First-principles data

Compound	Symmetry	Theory	Result
CuMg2Pt3Si4	P-4m2	DFT (r2SCAN)	partial DOS of Pt 5d states at E_F per eV and Pt atom 0.32; partial DOS of Cu 3d states at E_F per eV and Cu atom 0.19; partial DOS of Si 3p states at E_F per eV and Si atom 0.50
LaAu2GaAl	I-4m2	DFT (r2SCAN)	partial DOS of La 5d states at E_F per eV and La atom 0.77; partial DOS of La 4f states at E_F per eV and La atom 0.095; partial DOS of Au 5d states at E_F per eV and Au atom 0.095; partial DOS of Ga 4s states at E_F per eV and Ga atom 0.033; partial DOS of Ga 4p states at E_F per eV and Ga atom 0.42; partial DOS of Al 3p states at E_F per eV and Al atom 0.39